DFT results

Formula	Space group	Theory	Magnetic moment [μB/atom]
Sr2Cu2ZrS5	C2/m	r2SCAN+rVV10	0.00
NbMnSi	P-62m	DFT-r2SCAN	0.00
FeIr4	I4/m	DFT-r2SCAN	0.00
YPdZn	Pnma	DFT-r2SCAN	0.00